DFT results

C on O's site with added H near the interface of amorphous Al2O3 on β-Ga2O3(-201), 0.8 Å into the β-Ga2O3 from interface 1
functional: r²SCAN
remark: one site in one model; the defect moves or rebonds away from this site; the passivant doesn't stay bonded at the defect; an unsure charge correction; not checked against measurements
binding energy (positive if bound) relative to interstitial H 4.3 Å into the β-Ga2O3 (Fermi level at the VBM of β-Ga2O3): -0.37 eV